Calculations on nickel monoaluminide in Pm-3m (under a constant hydrostatic pressure of 8 GPa, in tension along [111], other stresses relaxed, stress and strain counted from the hydrostatic state) with RPBE (remark: past the first instability in r2SCAN) yield a Cauchy stress at 30% tensile strain of 24.7 GPa and a Cauchy stress at 32.5% tensile strain of 24.2 GPa.
Calculations on the reaction Ru(tmm)(CO)3 → Ru(tmm)(CO)2* + CO (Ru(tmm)(CO)3 = tricarbonyl(trimethylenemethane)ruthenium) at a full inhibitor layer of butanethiol (bound by BuSH + OH* → C4H9S* + H2O; 5.6 per nm²), less one molecule per cell, on Cu2O(100) model of the Cu native oxide, with 5.6 bridging OH sites per nm² (1.43 nm² cell) with optB88-vdW//r2SCAN+rVV10 (remark: not checked against measurements; from a constrained structure, not a true saddle) yield a TS energy relative to separated reactants of 3.31 eV, an energy barrier with respect to the adsorbed state of 4.06 eV and a ΔETS, inhibited minus uninhibited surface, each at its best site of 2.65 eV.
With HSE06 on r2SCAN+rVV10 geometries, we obtain for a slab model of the tetragonal ZrO2 (100) surface (P42/nmc, free-standing, 5 cation layers) (indexed on a 3.6 × 3.6 × 5.2 Å cell, bare) (remark: not checked against measurements) a specific surface energy (mean of both faces) of 1.5 J/m², a relative energy ΔE referenced to monoclinic P21/c bulk of 807.3 meV per cation, a polymorph energy of the bulk from which the slab was cut, measured from the monoclinic (P21/c) bulk of 95.3 meV per cation and a magnitude of the vacuum potential step across the slab of 0.00 eV.
With DFT (r2SCAN), we obtain for a Zn atom (bonded to 4 O; 3.77 Å from the defect) (the higher in coupling of 2 such) at an O vacancy holding two H (charge 0; as two H on metals; the missing O was bonded to 2 Ga and 1 Zn; nearest metals Ga at 1.7 Å, Zn at 2.0 Å, Ga at 2.0 Å, Ga at 3.1 Å and In at 3.4 Å) in amorphous In-Ga-Zn oxide (In:Ga:Zn = 1:3:2) (remark: such values missed their lab check; a learned potential made the glass) a nuclear quadrupole coupling constant C_Q of ⁶⁷Zn of 22.8 MHz and a ηQ of 0.74.
With scalar-relativistic ωB97M-V, we obtain for an isolated pair of neutral Ba and Re atoms (lowest electronic state found, relative to the separate atoms) (remark: not checked against measurements; lacks spin-orbit coupling, which matters here) an energy relative to the separated atoms at R = 1.2 Å of 132.5 eV, an energy relative to the separated atoms at R = 1.3 Å of 85.57 eV, an energy relative to the separated atoms at R = 1.4 Å of 55.02 eV, an energy relative to the separated atoms at R = 1.5 Å of 34.87 eV, an energy relative to the separated atoms at R = 1.6 Å of 21.79 eV and an energy relative to the separated atoms at R = 1.8 Å of 8.027 eV.
With rev-vdW-DF2, we obtain for the reaction SiF* + H* → HF* + Si* on Ni-terminated δ-Ni2Si(100) (axes b < a < c) (remark: not checked against measurements; the surface itself rearranges) an energy change of the surface reaction, each species adsorbed on its own of 1.29 eV.
Calculations on the gallium vacancy next to fluorine replacing oxygen in β-gallium oxide in C2/m (charge 0, spin 1, on the Ga site with 4 O at a mean 1.84 Å and the O site with 3 Ga at a mean 1.91 Å, about C1 symmetry, nucleus: O with 2 Ga at 1.98 Å, with the most spin) with hybrid DFT (HSE06) yield a ¹⁷O principal hyperfine coupling constant (smallest in magnitude) of 44.6 MHz, a principal component of A(¹⁷O) with the second-largest magnitude of 45.8 MHz, a largest-magnitude principal value of the ¹⁷O hyperfine tensor of -158 MHz and a core contribution to the ¹⁷O Fermi contact term of 58.2 MHz.
Calculations on SnO2 (P42/mnm) with Nb on 4.17% of the Sn sites (1.1×10²¹ cm⁻³) (periodic array of neutral dopants, at the undoped r2SCAN lattice, no spin-orbit coupling) with TASK on r2SCAN geometries (remark: not checked against measurements; dopant states pin the Fermi level, so the carrier count is an estimate) yield a relative conduction band velocity at EF assuming one electron per dopant (doped over undoped, with the dopant-array band-folding correction) of 0.95, a spectral weight of the unfolded conduction band at the hypothetical EF for n = N_dopant of 95 %, a niobium admixture in the conduction band at the level reached if each dopant gave one electron of 0.5 % and a percentage contribution of the replaced atom to the undoped conduction band, at the level it would fill to if each dopant gave one electron of 2.3 %.
Calculations on an O atom (bonded to 1 In and 2 Ga; 3.78 Å from the defect) at interstitial H (charge +1; as a hydroxyl; nearest metals Ga at 2.4 Å, In at 2.6 Å, Ga at 2.9 Å, In at 3.0 Å and In at 3.2 Å) in amorphous indium gallium oxide with an atomic In:Ga ratio of 1:1 with HSE06 on r2SCAN geometries (remark: such values missed their lab check; a learned potential made the glass) yield an electric quadrupole coupling constant C_Q of the O-17 nucleus of 5.38 MHz.
With r2SCAN+rVV10, we obtain for polar orthorhombic (Pca21) HfO2 with Ti on 6.25% of the cation sites (clamped to the polar phase's (111) plane at 0% biaxial strain, in its own lowest orientation, one quasi-random Hf30Ti2O64 cell) an effective number of nearest neighbors of Ti of 6.0, a mean interatomic distance from Ti to its bonded neighbors of 2.022 Å, an effective number of nearest neighbors of Hf of 6.8, a mean interatomic distance from Hf to its bonded neighbors of 2.129 Å, an effective number of nearest neighbors of O of 3.4 and a mean interatomic distance from O to its bonded neighbors of 2.120 Å.
Calculations on O-deficient orthorhombic Pca2_1 HfO2 with uncompensated vacancies on 3.12% of the O sites (clamped to the polar phase's (001) plane at 0% biaxial strain, in its own lowest orientation, Hf32O62 cell) with DFT (PBEsol) (remark: not checked against measurements) yield a calculated band gap (counting any defect levels) of 1.3 eV.
Calculations on nickel in an interstitial position next to a substitutional boron dopant in silicon (charge -1, C3v symmetry, local vibrational mode: the only one found about its light atoms) with DFT (r2SCAN) (remark: further local modes may be missing) yield a harmonic vibrational frequency of 757 cm-1, an ω_harm (64-site cell, 1 k-point) of 740 cm-1, a harmonic wavenumber ν̃ after ¹¹B → ¹⁰B isotope substitution of the defect boron atom of 790 cm-1 and a harmonic frequency with one ²⁸Si atom 2.03 Å from the defect's B replaced by ³⁰Si of 755 cm-1.
With ωB97X-D3(BJ), we obtain for gaseous SnCl(OH)2⁻ (singlet, anion of: chlorodihydroxotin) a zero-point energy EZP of 0.723 eV, a smallest harmonic wavenumber of 98 cm-1 and a largest harmonic wavenumber of 3878 cm-1.
Calculations on an In atom (neighbours O at 2.14, 2.16, 2.20, 2.25 and 2.45 Å; H at 1.80 Å; nearest metal Ga at 3.10 Å; 1.8 Å from the defect) at an O vacancy holding one H (charge -1; as H on metal; the missing O was bonded to 2 In and 1 Zn; nearest metals In at 2.0 Å, In at 2.1 Å, Zn at 2.7 Å, Zn at 3.5 Å and In at 3.6 Å) in reduced-density amorphous InGaZnO4 (ρ = 5.53 g cm⁻³) with LAK ΔSCF on r2SCAN geometries (remark: not checked against measurements; a learned potential made the glass; it may ionize in a larger cell; metals trap two of the electrons, and in HSE06 such forms are almost never as stable as charge +1; without the cell's charged background, about 0.2 eV higher per unit of positive charge) yield an In 3d chemical shift in binding energy, referenced to the average of all In sites in the defect-free film of 0.12 eV.
With DFT (r2SCAN), we obtain for perovskite-type ScRh3B (r2SCAN structure) a Fermi velocity averaged over the Fermi surface of 3.43 ×10⁵ m/s.
Calculations on a free-standing 1.42 nm thick (111) film of Al3Sc in Pm-3m (6 atomic layers) with PBEsol on rescaled r2SCAN geometries yield a DOS at EF of 0.411 states/(eV atom).